First-principles data

When B2 RuAl [Pm-3m, #221] (under biaxial strain of -1.5% in the (110) plane) is calculated with HSE06, the D(E) averaged from about 0.2 eV below to about 0.2 eV above E_F is 0.601 states/eV per atom, the average Fermi velocity is 6.923 10⁵ m/s, the strain energy is 8.284 meV per atom and the direction-averaged in-plane stress σ_ip (positive for tension) is -6.865 GPa.
We ran r2SCAN on BaIr2P2 [I4/mmm, #139] and found that its D(E) averaged from about 0.2 eV below to about 0.2 eV above E_F is 0.484 states/eV per atom, its directionally averaged bare plasma frequency is 4.311 eV, its Drude plasma frequency for light polarized in the basal plane is 4.390 eV, its ħω_p,c is 4.149 eV, its direction-averaged ρλ is 15.11 10⁻¹⁶ Ω m² and its product of resistivity and electron mean free path in the ab plane is 14.78 10⁻¹⁶ Ω m².
We ran r2SCAN on MgRuNiAl [F-43m, #216] and found that its D(E) averaged from about 0.2 eV below to about 0.2 eV above E_F is 0.363 states/eV per atom, its average Fermi velocity is 6.441 10⁵ m/s, its directionally averaged bare plasma frequency is 5.582 eV and its direction-averaged ρλ is 10.59 10⁻¹⁶ Ω m².
We ran HSE06 on Ta4Nb4MnFe [Cmmm, #65] (+0.8% axial strain in the [010] direction) and found that its D(E) averaged from about 0.2 eV below to about 0.2 eV above E_F is 0.548 states/eV per atom and its σ (uniaxial, tension positive) is 1.848 GPa.